First-principles data

formula  symmetry  method  electronic DOS in a window of about ±0.2 eV centered on the Fermi energy [states/eV per atom]
monoclinic GeNiPtSi  Pm, monoclinic  DFT (PBE)  0.326